Ti2ZnIn (space group P4/mmm) was studied in r2SCAN, where its C_abs/V of a small sphere in water (400–700 nm) equals 15 μm²/μm³ and its C_abs/V of a small sphere in water (700–1350 nm) equals 5.1 μm²/μm³.